Computed values

| Compound | Space group | System | Method | Remark | Result |
|---|---|---|---|---|---|
| Si in place of one Rh atom 0.5 Å below the Si-terminated MnP-type RhSi(011) surface | - | b < a < c setting, Si relaxes off-site | r2SCAN+rVV10 on rescaled rev-vdW-DF2 geometries | the same calculation in rev-vdW-DF2 missed its lab check on pure metals; reference state: a whole plane shifted sideways, so it may depend on the slab's size | seg. energy (ref. like site at depth 3.3 Å, negative favors this site) -0.57 eV |
| Rh | Fm-3m | Pd on Rh's site at the top of the slip by 1/6[11-2] on (111) | RPBE on r2SCAN geometries | not checked against measurements | segregation energy at the site closest to the fault plane (negative = bound) -0.102 eV |
| scandium trialuminide | Pm3̄m, no. 221 | Nb_Al at the (111) SISF, R = 1/3[1̄1̄2] | RPBE on r2SCAN geometries | not checked against measurements | segregation energy at the site closest to the fault plane (negative = bound) -0.157 eV; minimum segregation energy among sites near the fault, negative if attractive -0.146 eV |
| ZnTe | F-43m | interstitial H at the coherent twin boundary on (111), a rotation twin, charge +1 | HSE06 on r2SCAN geometries | not checked against measurements | minimum segregation energy over sites in the planar fault, for the side of the polar fault on which the defect has the lower energy, negative if bound to the fault -0.017 eV |
| copper | Fm3̄m, no. 225 | He interstitial at the (111) coherent twin boundary | PBEsol on r2SCAN geometries | not checked against measurements | minimum segregation energy over the fault sites (E_seg < 0 when bound) -0.036 eV |
| carbon | Fd3̄m, no. 227 | Si replacing C at the coherent twin interface with (111) twin plane, defect charge of 0 | PBEsol on r2SCAN geometries | not checked against measurements | segregation energy at the site closest to the fault plane (negative = bound) -0.211 eV |
| carborundum | F4̄3m, no. 216 | P replacing Si at the coherent twin interface with (111) twin plane, rotation twin, q = +1 | HSE06 on r2SCAN geometries | not checked against measurements | dopant segregation energy at the site closest to the fault plane, taken from the side of the polar fault with the lower dopant energy, negative values meaning segregation is favored 0.143 eV; minimum segregation energy over sites near the planar fault, for the side of the polar fault on which the defect has the lower energy, negative if bound to the fault 0.000 eV |
| iridium | Fm3̄m, no. 225 | Mn replacing Ir at the coherent twin interface with (111) twin plane | PBEsol on r2SCAN geometries | not checked against measurements; this method finds another magnetic state | segregation energy at the site closest to the fault plane (negative = bound) -0.089 eV |